Simulation summary

Within r2SCAN+rVV10, an antiparallel bilayer of WS2 in AbA CbC stacking (site letters run upward through the stack, cations lowercase and anions uppercase) is found to have a perpendicular distance between facing atomic planes of neighbouring layers of 3.214 Å, an ω_shear (rigid layers) of 12.4 cm⁻¹ and a layer-breathing phonon frequency with the layers treated as rigid of 26.9 cm⁻¹. a bilayer of α-In2Se3 (fourfold side down) on α-In2Se3 (fourfold side up) in AcBbA BcCaB stacking (at +1% biaxial strain, sites lettered from the bottom, anions in capitals) was studied in rev-vdW-DF2 (remark: not checked against measurements; a layer's own planes slip at some shifts, so it may keep its form only by symmetry; sensitive to the choice of valence shells), where its perpendicular distance between facing atomic planes of neighbouring layers equals 3.003 Å. two-layer PtS2 with antiparallel alignment and atomic planes ordered AbC AcB from bottom to top (biaxial strain ε = +2%, site order: bottom to top, uppercase = anion) was studied in rev-vdW-DF2 (remark: not checked against measurements; sensitive to the choice of valence shells), where its perpendicular distance between facing atomic planes of neighbouring layers equals 2.741 Å.